## cubic Dy5Mg24 (space group I-43m, no. 217)
r²SCAN results
imaginary dielectric function ε_2 (interband only) at 0.5 eV: 129
imaginary dielectric function ε_2 (interband only) at 0.75 eV: 79
imaginary dielectric function ε_2 (interband only) at 1 eV: 42
imaginary dielectric function ε_2 (interband only) at 1.25 eV: 34
imaginary dielectric function ε_2 (interband only) at 1.5 eV: 29
imaginary dielectric function ε_2 (interband only) at 2 eV: 16

## YSc(AsO4)2 (space group I-4m2)
r²SCAN results
number of 4d electrons per yttrium atom in filled states: 1.1
normalized first moment of the occupied Y 4d projected density of states about the VBM: -2.77 eV
number of 3d electrons per scandium atom in filled states: 1.1
normalized first moment of the occupied Sc 3d projected density of states about the VBM: -2.61 eV
number of 4s electrons per arsenic atom in filled states: 0.5
normalized first moment of the occupied As 4s projected density of states about the VBM: -7.98 eV

## monoclinic Mg2MnNbN4 (space group P2/m, no. 10)
r²SCAN results
orbital-resolved DOS at E_F for Mn 3d (eV⁻¹ per Mn atom): 0.47
orbital-resolved DOS at E_F for Nb 4d (eV⁻¹ per Nb atom): 0.43
orbital-resolved DOS at E_F for N 2p (eV⁻¹ per N atom): 0.12

## orthorhombic BaPdGe2 (space group Cmcm, no. 63)
r²SCAN results
V_zz(Ba): 2.80 ×10²¹ V/m²
asymmetry parameter of the electric field gradient at Ba: 0.18
absolute value of eQV_zz/h at the barium nucleus: 16.0 MHz
highest Ba NQR frequency: 8.03 MHz
V_zz(Pd): -3.31 ×10²¹ V/m²
asymmetry parameter of the electric field gradient at Pd: 0.83

## rhombohedral Ti2Co3Zn2 (space group R-3m, no. 166)
r²SCAN results
V/N: 13.3 Å³ per atom

## orthorhombic Zr5In6 (space group Immm, no. 71)
r²SCAN results
imaginary dielectric function ε_2 (interband only) at 0.5 eV: 63
imaginary dielectric function ε_2 (interband only) at 0.75 eV: 47
imaginary dielectric function ε_2 (interband only) at 1 eV: 38
imaginary dielectric function ε_2 (interband only) at 1.25 eV: 33
imaginary dielectric function ε_2 (interband only) at 1.5 eV: 27
imaginary dielectric function ε_2 (interband only) at 2 eV: 20

## NbVWRu (space group F-43m)
r²SCAN results
elastic constant C11: 466 GPa
elastic constant C12: 148 GPa
elastic constant C44: 93.3 GPa

## monoclinic BiNbNiSe3 (space group P21/m, no. 11)
r²SCAN results
mean imaginary dielectric constant ε₂ due to interband transitions at wavelengths of 800 to 2500 nm: 21